RuOsPO$_{5}$ (space group C2/c)
functional: r²SCAN
volume: 11.6 Å3/atom

AgAuInBSe4 (space group I-4)
functional: PET-OMat-S (machine-learned potential)
volume: 24.0 Å3/atom

Cd$_{2}$SnGeP$_{2}$As$_{2}$ (space group C2)
functional: MACE-MPA-0 (machine-learned potential)
volume: 26.2 Å3/atom

Ru$_{2}$NiAl$_{3}$ (space group P4/mmm)
functional: r²SCAN
volume: 12.8 Å3/atom